Calculated properties

r2SCAN predicts that the (11-20) face of Ge$_4$S$_2$SeTe (R3m, no. 160) (t$_{film}$ = 9.8 Å) has an E$_{surf}$ of 0.23 J/m^2.
HSE06 predicts that the (100) surface of WPd3 (Pmmn) (4.5 Å film) (remark: doubtful: it includes the strain energy of another functional's geometry) has an E$_{surf}$ of 1.84 J/m^2.
HSE06 gives Mo$_2$SeTe$_3$ (P2/m, no. 10) (remark: doubtful: it includes the strain energy of another functional's geometry) a heat of formation of -0.42 eV atom⁻¹.
rMS-RPBEl predicts that the neutral gallium vacancy (V$_\text{Ga}$) in SrGa$_2$Al$_6$ (P4/mmm, no. 123) (36 atoms/cell) (remark: doubtful) has an electronic density of states near the Fermi level (within about 0.4 eV) of 0.394 states/eV per atom.
PBEsol predicts that the (1 1 0) face of NbFe$_4$Pt$_5$ (P4/mmm, no. 123) (t$_{film}$ = 7.7 Å) has an electronic density of states near the Fermi level (within about 0.2 eV) of 1.085 states/eV per atom, a spin polarization near the Fermi level of -34.29 % and a largest on-site spin moment of 3.141 Bohr magnetons.
r2SCAN predicts that the (1 1 0) face of CaY$_2$Cu (P4/mmm, no. 123) (t$_{film}$ = 7.4 Å) has an E$_{vac}$ − E$_F$ of 2.96 eV.
SCAN+rVV10 predicts that HfWSi (Pnma, no. 62) has an electronic density of states near the Fermi level (within about 0.4 eV) of 0.366 states/eV per atom.
HSEsol gives Fe substituting for Rh in RhCu2 (P-3m1) (1 in 9) an electronic density of states near the Fermi level (within about 0.4 eV) of 0.412 states/eV per atom and a largest on-site spin moment of 3.425 Bohr magnetons.
HSE06 gives the (1 0 0) face of LaIr$_2$In$_2$ (I4/mmm, no. 139) (t$_{film}$ = 4.3 Å) an electronic density of states near the Fermi level (within about 0.2 eV) of 0.390 states/eV per atom.
HSE06 predicts that a neutral Cu vacancy in CuAl7 (P1) (32-atom cell) has an electronic density of states near the Fermi level (within about 0.4 eV) of 0.307 states/eV per atom.
r2SCAN predicts that the neutral cesium vacancy (V$_\text{Cs}$) in vacancy-ordered double perovskite cesium hexabromotellurate(IV) (36 atoms/cell) has a total spin moment per cell of 1 Bohr magnetons.
r2SCAN predicts that Fe substituting for Co (site 1 of 2) in Ca2Co3O8 (C2/m) (1 in 6) has an electronic density of states near the Fermi level (within about 0.4 eV) of 0.314 states/eV per atom, a spin polarization near the Fermi level of -94.74 %, a total spin moment per cell of 7 Bohr magnetons and a largest on-site spin moment of 2.334 Bohr magnetons.
PBEsol predicts that a slab model of the (10-10) surface of Zr$_3$RhCo$_2$Ga$_3$ (~12 Å thick, indexed on the ordered crystal's axes, outermost Co replaced by Mn) has a mean nearest-neighbor separation of 2.547 Å, a geometric thickness (center to center of the outermost atoms) of 10.51 Å and a nearest-neighbor distance between a substituted site and the rest of the film of 2.497 Å.
r2SCAN gives the (11-20) face of CuZnOS (P3m1, no. 156) (t$_{film}$ = 5.0 Å) an electronic density of states near the Fermi level (within about 0.2 eV) of 0.756 states/eV per atom.
TM predicts that hafnium at the zirconium position (Hf$_\text{Zr}$) (14-fold site) in Zr$_5$Si$_3$ (Fmmm, no. 69) (sublattice concentration 1/20) has an electronic density of states near the Fermi level (within about 0.4 eV) of 0.960 states/eV per atom.
PBEsol predicts that antimony at the tellurium position (Sb$_\text{Te}$) (site 5 of 5) in Be$_3$Zn$_3$SeTe$_5$ (P3m1, no. 156) (sublattice concentration 1/15) has a substitution energy E$_{sub}$ of 1.22 eV.